According to GGA-PBEsol, a (100) film of Y3Sc7 (about 8 Å thick ({110} on the underlying cubic axes), with Ti for the outermost Sc) has a net moment of 0.25 μB/atom.
According to r²SCAN, the point defect v_Rh^{0} in Cu4AuRh (F-43m) (24-atom cell, from the pure elements) has a defect formation energy of 0.96 eV.
At the HSEsol level, Mo2TaN3 (10-10) (P-31m) (12.9 Å film) (remark: doubtful: it includes the strain energy of another functional's geometry) shows a surface energy of 2.96 J/m2.
At the MACE-MPA-0 (machine-learned potential) level, Al3Pd4Ti (R-3m) shows a shear modulus (Hill average) of 21.36 GPa, a Young's modulus (Hill average) of 60.92 GPa, an elastic constant C11 of 204.6 GPa, an elastic constant C12 of 120.3 GPa, an elastic constant C13 of 90.64 GPa and an elastic constant C33 of 222.4 GPa.
According to DD-RSH-CAM, Zn2SiF8 (C2/m) has a calculated widest gap near the Fermi level of 11.68 eV and a calculated gap between filled and empty levels of 11.68 eV.
At the rSCAN level, the point defect Au_Ru (site 2 of 3) in Ru5La2Si4 (Fmmm) (20% Au) shows a density of states within about 0.4 eV of the Fermi level of 0.456 states/eV per atom.
At the BEEF-vdW level, LuCuIn (P-62m) shows a calculated band gap of 0.00 eV.
At the r²SCAN+rVV10 level, the point defect Sr_Mn^{0} in MnSr2Si2O7 melilite (48-atom cell, from the pure elements) (remark: doubtful: it includes the strain energy of another functional's geometry) shows a defect formation energy of -1.65 eV.
According to GGA-PBEsol, AlAg2Au5 (100) (Pbam) (14.0 Å film) has a calculated band gap of 0.00 eV.
According to r²SCAN, UCo3 (R-3m) has a density of states within about 0.4 eV of the Fermi level of 1.445 states/eV per atom.
According to LDA, CoRh (101) (P4/mmm) (10.5 Å film) has a work function of 5.36 eV.
At the HISS level, GaS2 (P-1) shows a calculated band gap of 2.61 eV.